{"formula": "Ag2CuAl(11-20)", "sg": "P3m1", "case": "5.7 Å thin film", "xc": "DFT-PBEsol", "surface energy [J/m²]": 1.3}
{"formula": "TaWMo", "sg": "I4mm", "case": "(100) surface, 6.4 Å film", "xc": "SevenNet-0 (machine-learned potential)", "surface energy [J/m²]": 3.5}
{"formula": "AgAl3(010)", "sg": "C2/m", "case": "8.9 Å thin film", "xc": "PBE+D3(BJ)", "surface energy [J/m²]": 1.3}
{"formula": "NbPS(001)", "sg": "Immm", "case": "12.0 Å thin film", "xc": "DFT-r2SCAN", "surface energy [J/m²]": 1.3}